{"compound": "Rh2MgGe2 (11-20)", "space_group": "P-3m1, #164", "method": "r2SCAN", "E_surf [J m⁻²]": 1.02}